| crystal | space group | system | method | result |
|---|---|---|---|---|
| perovskite YTiO3 | Pnma, #62 | at 600 K | r2SCAN+U | third-order anharmonic force in classically sampled thermal configurations as a percent of the harmonic force 20; 100 × τ_4ph⁻¹/τ_total⁻¹ for heat-carrying modes 11; coherences' conductivity κC as a percentage of total lattice thermal conductivity 23 |
| monoclinic FeZr2S4 | Cm, #8 | at 600 K | r2SCAN | third-order anharmonic force in classically sampled thermal configurations as a percent of the harmonic force 25; 100 × τ_4ph⁻¹/τ_total⁻¹ for heat-carrying modes 7; coherences' conductivity κC as a percentage of total lattice thermal conductivity 2 |
| tetragonal CaSeO4 | I41/a, #88 | at 600 K | r2SCAN | third-order anharmonic force in classically sampled thermal configurations as a percent of the harmonic force 21; 100 × τ_4ph⁻¹/τ_total⁻¹ for heat-carrying modes 11; coherences' conductivity κC as a percentage of total lattice thermal conductivity 20 |
| trigonal Cr2Se3 | P-31c, #163 | at 300 K | r2SCAN | third-order anharmonic force in classically sampled thermal configurations as a percent of the harmonic force 18; 100 × τ_4ph⁻¹/τ_total⁻¹ for heat-carrying modes 4 |
| LiPN2 | I-42d | at 300 K | r2SCAN | third-order anharmonic force in classically sampled thermal configurations as a percent of the harmonic force 12; 100 × τ_4ph⁻¹/τ_total⁻¹ for heat-carrying modes 4; coherences' conductivity κC as a percentage of total lattice thermal conductivity 1 |
| orthorhombic Tl2SnO3 | Pnma, #62 | at 300 K | r2SCAN | third-order anharmonic force in classically sampled thermal configurations as a percent of the harmonic force 17; 100 × τ_4ph⁻¹/τ_total⁻¹ for heat-carrying modes 15; coherences' conductivity κC as a percentage of total lattice thermal conductivity 15 |
| orthorhombic CsTbCdSe3 | Cmcm, #63 | at 300 K | r2SCAN+rVV10 | third-order anharmonic force in classically sampled thermal configurations as a percent of the harmonic force 21; 100 × τ_4ph⁻¹/τ_total⁻¹ for heat-carrying modes 15; coherences' conductivity κC as a percentage of total lattice thermal conductivity 6 |
| tetragonal In2SbP | I-42d, #122 | at 300 K | r2SCAN+rVV10 | third-order anharmonic force in classically sampled thermal configurations as a percent of the harmonic force 18; 100 × τ_4ph⁻¹/τ_total⁻¹ for heat-carrying modes 16; coherences' conductivity κC as a percentage of total lattice thermal conductivity 1 |
| trigonal BaSr2S3 | P-3m1, #164 | at 300 K | r2SCAN+rVV10 | third-order anharmonic force in classically sampled thermal configurations as a percent of the harmonic force 19; 100 × τ_4ph⁻¹/τ_total⁻¹ for heat-carrying modes 7; coherences' conductivity κC as a percentage of total lattice thermal conductivity 2 |
| SnGeSe2 | Pmn21 | at 600 K | r2SCAN+rVV10 | third-order anharmonic force in classically sampled thermal configurations as a percent of the harmonic force 30; 100 × τ_4ph⁻¹/τ_total⁻¹ for heat-carrying modes 23; coherences' conductivity κC as a percentage of total lattice thermal conductivity 10 |
| Li2CoSnS4 | Pc | at 300 K | r2SCAN | third-order anharmonic force in classically sampled thermal configurations as a percent of the harmonic force 22; 100 × τ_4ph⁻¹/τ_total⁻¹ for heat-carrying modes 10; coherences' conductivity κC as a percentage of total lattice thermal conductivity 1 |
| LiLa2NbO6 | P21/c | at 300 K | r2SCAN | third-order anharmonic force in classically sampled thermal configurations as a percent of the harmonic force 15; 100 × τ_4ph⁻¹/τ_total⁻¹ for heat-carrying modes 8; coherences' conductivity κC as a percentage of total lattice thermal conductivity 25 |
| Lu2O2S | P-3m1 | at 600 K | r2SCAN | third-order anharmonic force in classically sampled thermal configurations as a percent of the harmonic force 20; 100 × τ_4ph⁻¹/τ_total⁻¹ for heat-carrying modes 9; coherences' conductivity κC as a percentage of total lattice thermal conductivity 3 |
| boron carbide (B13C2) | - | at 300 K | r2SCAN | third-order anharmonic force in classically sampled thermal configurations as a percent of the harmonic force 14; 100 × τ_4ph⁻¹/τ_total⁻¹ for heat-carrying modes 1; coherences' conductivity κC as a percentage of total lattice thermal conductivity 0.00 |
| rhombohedral FeScIn2O6 | R3, #146 | at 300 K | r2SCAN+U | third-order anharmonic force in classically sampled thermal configurations as a percent of the harmonic force 16; 100 × τ_4ph⁻¹/τ_total⁻¹ for heat-carrying modes 4; coherences' conductivity κC as a percentage of total lattice thermal conductivity 3 |
| CuAu-ordered GaAlN2 | - | at 600 K | r2SCAN | third-order anharmonic force in classically sampled thermal configurations as a percent of the harmonic force 18; 100 × τ_4ph⁻¹/τ_total⁻¹ for heat-carrying modes 5; coherences' conductivity κC as a percentage of total lattice thermal conductivity 0.00 |